Simulation summary

crystal, system, functional, density [g/cm³], lattice constant along the unique axis [Å]
solid Fe(C9H12Br)2 (C9H12Br has SMILES CC(C)(C)[c-]1ccc(Br)c1), "crystal of discrete molecules packed in P21/c, 4 f.u. in the primitive cell", rev-vdW-DF2, 1.714, 8.841